Computed values

formula  space group  system  theory  remark  result
monoclinic TiSe7(10-1) slab  P21/m, monoclinic  -  r²SCAN+D4  -  surface energy γ 0.1 J m⁻²
Sc4Ga4Ti7GeNb4Sb4O48  Cm  gap: HSE06, wavelength: 193, period: 100, width: 30, height: 150  an index that was given by hand  a lower bound, with an index that was given by hand  wire-grid polarizer extinction ratio at 193 nm 64.4 dB